PW91 predicts that a two-dimensional (2D) nanosheet of BN (space group P6̄m2) (5 monolayers) has an average electron effective mass of 0.54 m_0.

PBE0@PBE predicts that LiPS₃ (space group C2/m) has a calculated band-gap energy of 3.57 eV.